{"formula": "amorphous In-Ga-Zn-O (In:Ga:Zn = 1:3:6)", "case": "Zn atom (neighbours O at 1.94, 1.97, 2.00 and 2.37 Å; nearest metal Ga at 2.84 Å; 2.07 Å from the defect) at an O vacancy (charge +1; the missing O was bonded to 1 Ga and 3 Zn; nearest metals Ga at 1.7 Å, Zn at 2.1 Å, Zn at 2.4 Å, Zn at 2.7 Å and Zn at 3.3 Å)", "xc": "DFT (r2SCAN)", "remark": "not checked against measurements; a learned potential made the glass; the isotropic part lacks core polarization; this form is never the stable one in HSE06", "a_iso(⁶⁷Zn) [MHz]": 24.3, "zinc-67 principal hyperfine parameter A of smallest magnitude [MHz]": 20.3, "intermediate-magnitude ⁶⁷Zn A-tensor principal component [MHz]": 24.8, "principal ⁶⁷Zn hyperfine coupling constant of largest magnitude [MHz]": 27.9}
{"formula": "low-density amorphous InGaZnO₄ (5.53 g/cm³)", "case": "Zn atom (neighbours O at 1.94, 1.97, 2.04, 2.18 and 2.26 Å; nearest metal Zn at 2.81 Å; 4.53 Å from the defect) at an O vacancy (charge +1; the missing O was bonded to 1 In, 1 Ga and 1 Zn; nearest metals Ga at 1.9 Å, In at 2.1 Å, Zn at 2.7 Å, Zn at 2.8 Å and Zn at 3.4 Å)", "xc": "LAK on r2SCAN geometries", "remark": "not checked against measurements; a learned potential made the glass; it may ionize in a larger cell; the isotropic part lacks core polarization; this form is never the stable one in HSE06", "a_iso(⁶⁷Zn) [MHz]": 24.6, "zinc-67 principal hyperfine parameter A of smallest magnitude [MHz]": 23.5, "intermediate-magnitude ⁶⁷Zn A-tensor principal component [MHz]": 24.0, "principal ⁶⁷Zn hyperfine coupling constant of largest magnitude [MHz]": 26.5}
{"formula": "amorphous In-Ga-Zn-O (In:Ga:Zn = 1:2:1)", "case": "Zn atom (neighbours O at 1.90, 1.94 and 2.00 Å; nearest metal Ga at 2.85 Å; 1.85 Å from the defect) with the most spin in its sphere at an O vacancy (charge +1; the missing O was bonded to 1 Ga and 3 Zn; nearest metals Zn at 1.8 Å, Zn at 1.8 Å, Zn at 2.1 Å, Ga at 2.7 Å and In at 3.5 Å)", "xc": "HSE06 on r2SCAN geometries", "remark": "not checked against measurements; a learned potential made the glass; it may ionize in a larger cell; the isotropic part lacks core polarization; this form is never the stable one in HSE06", "a_iso(⁶⁷Zn) [MHz]": 265, "zinc-67 principal hyperfine parameter A of smallest magnitude [MHz]": 254, "intermediate-magnitude ⁶⁷Zn A-tensor principal component [MHz]": 258, "principal ⁶⁷Zn hyperfine coupling constant of largest magnitude [MHz]": 282}
{"formula": "amorphous gallium zinc oxide with an atomic Ga:Zn ratio of 1:1", "case": "Zn atom (neighbours O at 1.93, 1.98 and 2.10 Å; nearest metal Ga at 2.84 Å; 1.86 Å from the defect) at an O vacancy (charge +1; the missing O was bonded to 2 Ga and 2 Zn; nearest metals Zn at 1.9 Å, Ga at 2.0 Å, Ga at 2.5 Å, Zn at 2.6 Å and Zn at 3.1 Å)", "xc": "HSE06 on r2SCAN geometries", "remark": "not checked against measurements; a learned potential made the glass; the isotropic part lacks core polarization; this form is never the stable one in HSE06", "a_iso(⁶⁷Zn) [MHz]": 246, "zinc-67 principal hyperfine parameter A of smallest magnitude [MHz]": 235, "intermediate-magnitude ⁶⁷Zn A-tensor principal component [MHz]": 237, "principal ⁶⁷Zn hyperfine coupling constant of largest magnitude [MHz]": 266}
{"formula": "amorphous In-Zn oxide (In:Zn = 1:5)", "case": "Zn atom (neighbours O at 1.92, 1.99 and 1.99 Å; H at 1.78 Å; nearest metal Zn at 2.83 Å; 1.78 Å from the defect) at interstitial H (charge 0; as H on metal; nearest metals Zn at 1.6 Å, Zn at 1.8 Å, In at 2.7 Å, Zn at 2.9 Å and Zn at 2.9 Å)", "xc": "DFT (r2SCAN)", "remark": "a learned potential made the glass; the structure isn't a minimum in HSE06; the isotropic part lacks core polarization; this form is never the stable one in HSE06", "a_iso(⁶⁷Zn) [MHz]": -22.1, "zinc-67 principal hyperfine parameter A of smallest magnitude [MHz]": -10.3, "intermediate-magnitude ⁶⁷Zn A-tensor principal component [MHz]": -26.6, "principal ⁶⁷Zn hyperfine coupling constant of largest magnitude [MHz]": -29.4}
{"formula": "amorphous gallium zinc oxide with an atomic Ga:Zn ratio of 1:5", "case": "Zn atom (neighbours O at 1.91 and 1.91 Å; nearest metal Zn at 2.61 Å; 2.23 Å from the defect) with the most spin in its sphere at an O vacancy holding one H (charge 0; as H on metal; the missing O was bonded to 4 Zn; nearest metals Zn at 1.7 Å, Zn at 2.1 Å, Zn at 2.2 Å, Zn at 2.7 Å and Ga at 3.2 Å)", "xc": "HSE06 on r2SCAN geometries", "remark": "not checked against measurements; a learned potential made the glass; it may ionize in a larger cell; the isotropic part lacks core polarization; this form is never the stable one in HSE06", "a_iso(⁶⁷Zn) [MHz]": 561, "zinc-67 principal hyperfine parameter A of smallest magnitude [MHz]": 551, "intermediate-magnitude ⁶⁷Zn A-tensor principal component [MHz]": 554, "principal ⁶⁷Zn hyperfine coupling constant of largest magnitude [MHz]": 578}
{"formula": "amorphous indium zinc oxide with an atomic In:Zn ratio of 1:2", "case": "Zn atom (neighbours O at 1.92, 1.96, 1.96 and 2.07 Å; H at 1.79 Å; nearest metal Zn at 2.93 Å; 1.79 Å from the defect) at interstitial H (charge 0; as H on metal; nearest metals Zn at 1.7 Å, Zn at 1.8 Å, In at 2.3 Å, In at 2.7 Å and Zn at 3.5 Å)", "xc": "LAK on r2SCAN geometries", "remark": "a learned potential made the glass; the isotropic part lacks core polarization; this form is never the stable one in HSE06", "a_iso(⁶⁷Zn) [MHz]": -41.9, "zinc-67 principal hyperfine parameter A of smallest magnitude [MHz]": -29.2, "intermediate-magnitude ⁶⁷Zn A-tensor principal component [MHz]": -40.9, "principal ⁶⁷Zn hyperfine coupling constant of largest magnitude [MHz]": -55.6}
{"formula": "amorphous In-Ga-Zn-O (In:Ga:Zn = 1:1:2)", "case": "metal with the most spin at interstitial H (charge 0; with a neutral H atom or a hole on O)", "xc": "DFT (r2SCAN)", "remark": "a learned potential made the glass; the isotropic part lacks core polarization; such forms are almost never the stable ones; some sites aren't minima in HSE06; most sites ionize in HSE06", "isotropic ⁶⁷Zn hyperfine coupling (mean over 10 sites where that is Zn) [MHz]": -37.0, "isotropic ⁶⁷Zn hyperfine coupling (lowest of 10 sites where that is Zn) [MHz]": -61.0, "isotropic ⁶⁷Zn hyperfine coupling (highest of 10 sites where that is Zn) [MHz]": -1.0, "scatter (1σ) of the isotropic ⁶⁷Zn hyperfine coupling (over 10 sites where that is Zn) [MHz]": 20, "isotropic ⁶⁷Zn hyperfine coupling (mean over the 3 sites where it's bonded to 3 O and 1 H) [MHz]": -31.0, "isotropic ⁶⁷Zn hyperfine coupling (mean over the 5 sites where it's bonded to 4 O and 1 H) [MHz]": -48.0}
{"formula": "amorphous Ga-Zn oxide (Ga:Zn = 1:2)", "case": "Zn atom (neighbours O at 1.93, 1.97 and 2.02 Å; H at 2.25 Å; nearest metal Zn at 2.89 Å; 2.18 Å from the defect) at an O vacancy holding one H (charge 0; as H on metal; the missing O was bonded to 1 Ga and 3 Zn; nearest metals Ga at 1.8 Å, Zn at 2.1 Å, Zn at 2.2 Å, Zn at 3.0 Å and Ga at 3.3 Å)", "xc": "HSE06 on r2SCAN geometries", "remark": "not checked against measurements; a learned potential made the glass; the isotropic part lacks core polarization; this form is never the stable one in HSE06", "a_iso(⁶⁷Zn) [MHz]": 87.5, "zinc-67 principal hyperfine parameter A of smallest magnitude [MHz]": 81.8, "intermediate-magnitude ⁶⁷Zn A-tensor principal component [MHz]": 86.5, "principal ⁶⁷Zn hyperfine coupling constant of largest magnitude [MHz]": 94.1}
{"formula": "amorphous In-Ga-Zn-O (In:Ga:Zn = 1:3:2)", "case": "Zn atom (neighbours O at 1.91, 1.93, 1.93 and 2.04 Å; nearest metal Zn at 2.90 Å; 3.13 Å from the defect) at interstitial H (charge 0; as H on metal; nearest metals Zn at 1.8 Å, Ga at 1.9 Å, Ga at 2.8 Å, Ga at 2.8 Å and Zn at 3.1 Å)", "xc": "DFT (r2SCAN)", "remark": "a learned potential made the glass; the isotropic part lacks core polarization; this form is never the stable one in HSE06", "a_iso(⁶⁷Zn) [MHz]": -12.5, "zinc-67 principal hyperfine parameter A of smallest magnitude [MHz]": -9.8, "intermediate-magnitude ⁶⁷Zn A-tensor principal component [MHz]": -11.4, "principal ⁶⁷Zn hyperfine coupling constant of largest magnitude [MHz]": -16.3}
{"formula": "amorphous In-Ga-Zn-O (In:Ga:Zn = 3:1:1)", "case": "Zn atom (neighbours O at 1.99, 2.01, 2.02 and 2.05 Å; nearest metal Zn at 3.13 Å; 2.4 Å from the defect) at interstitial H (charge 0; as H on metal; nearest metals In at 1.9 Å, Ga at 2.0 Å, Zn at 2.4 Å, In at 3.5 Å and Zn at 3.6 Å)", "xc": "LAK on r2SCAN geometries", "remark": "a learned potential made the glass; the structure isn't a minimum in HSE06; the isotropic part lacks core polarization; this form is never the stable one in HSE06", "a_iso(⁶⁷Zn) [MHz]": -16.7, "zinc-67 principal hyperfine parameter A of smallest magnitude [MHz]": -16.3, "intermediate-magnitude ⁶⁷Zn A-tensor principal component [MHz]": -16.8, "principal ⁶⁷Zn hyperfine coupling constant of largest magnitude [MHz]": -17.0}
{"formula": "amorphous indium zinc oxide with an atomic In:Zn ratio of 1:3", "case": "Zn atom (neighbours O at 1.91, 1.91 and 1.92 Å; H at 1.80 Å; nearest metal Zn at 2.84 Å; 1.8 Å from the defect) at an O vacancy holding two H (charge +1; as two H on metals; the missing O was bonded to 1 In and 3 Zn; nearest metals In at 1.9 Å, Zn at 2.1 Å, Zn at 2.2 Å, Zn at 2.4 Å and In at 3.3 Å)", "xc": "DFT (r2SCAN)", "remark": "a learned potential made the glass; the structure isn't a minimum in HSE06; the isotropic part lacks core polarization; this form is never the stable one in HSE06", "a_iso(⁶⁷Zn) [MHz]": -31.6, "zinc-67 principal hyperfine parameter A of smallest magnitude [MHz]": -18.4, "intermediate-magnitude ⁶⁷Zn A-tensor principal component [MHz]": -33.9, "principal ⁶⁷Zn hyperfine coupling constant of largest magnitude [MHz]": -42.5}